Calculated properties

* monoclinic MgCa2Te3 (space group P2/m): r2SCAN+rVV10 density 4.17 g cm⁻³, E_hull (compound itself excluded from the hull) 55 meV/atom, cohesive energy (E_coh) 3.87 eV atom⁻¹
* Si3P4 (space group P21/m): DFT-r2SCAN density 1.65 g cm⁻³, E_hull (compound itself excluded from the hull) 52 meV/atom, cohesive energy (E_coh) 4.06 eV atom⁻¹
* hexagonal indium monoxide (InO) (space group P6_3/mmc): DFT-r2SCAN density 6.59 g cm⁻³, E_hull (compound itself excluded from the hull) 97 meV/atom, density of states at the Fermi level 0.03 per eV per atom
* monoclinic SnHgAg2Te2Se2 (space group C2): r2SCAN+rVV10 density 6.53 g cm⁻³, E_hull (compound itself excluded from the hull) 39 meV/atom, cohesive energy (E_coh) 2.82 eV atom⁻¹
* orthorhombic Ta4Cu2O11 (space group P2_12_12_1): r2SCAN+U density 8.16 g cm⁻³, E_hull (compound itself excluded from the hull) 24 meV/atom
* tetragonal cupric oxide (CuO) (space group P4/mbm): r2SCAN+U density 6.48 g cm⁻³, E_hull (compound itself excluded from the hull) 58 meV/atom [experiment: CuO (tenorite, C2/c): density 6.509 g/cm³ (X-ray)]
* triclinic Be2LiCsI4Cl2 (space group P1): r2SCAN+rVV10 density 3.81 g cm⁻³, cohesive energy (E_coh) 3.18 eV atom⁻¹
* triclinic Bi2Si2O7 (space group P-1): DFT-r2SCAN density 6.58 g cm⁻³, cohesive energy (E_coh) 5.32 eV atom⁻¹